| compound | space group | case | method | result |
|---|---|---|---|---|
| Ge$_{4}$Ni$_{3}$ | C2/m | (001)-oriented surface, sites: 1 | RPA, on RPBE's structures | ΔE_H* (RPA) -0.10 eV; ΔE_O* (RPA) 0.18 eV; RPA adsorption energy of H relative to that of O -0.29 eV |
| L12 LuPd$_{3}$ | - | (111)-oriented surface | RPA, on RPBE's structures | ΔE_H* (RPA) -0.79 eV |
| Ta4MoC4 | I4/m | (001) surface, sites: 1 | RPA, on RPBE's structures | ΔE_H* (RPA) -0.43 eV |
| D022 TaAl3 | I4/mmm | (112) surface, sites: 1 | RPA, on RPBE's structures | ΔE_H* (RPA) -0.55 eV |
| B2 NiSi | Pm-3m | (110) surface | RPA, on RPBE's structures | ΔE_H* (RPA) 0.18 eV; CO adsorption energy E$_{ads}$ calculated within the random-phase approximation (RPA) -0.18 eV; RPA relative adsorption energy E$_{ad}$(H) − E$_{ad}$(CO) 0.36 eV |
| rutile ruthenia | - | (110)-oriented surface, sites: 1 | RPA, on RPBE's structures | ΔE_H* (RPA) -1.22 eV |
| Pd$_{9}$SbTi$_{2}$ | P4/mmm | (001)-oriented surface, sites: 2 | RPA, on RPBE's structures | ΔE_H* (RPA) -0.48 eV |
| GeNZr$_{3}$ | Cmcm | (110)-oriented surface, sites: 1 | RPA, on RPBE's structures | ΔE_H* (RPA) -1.39 eV |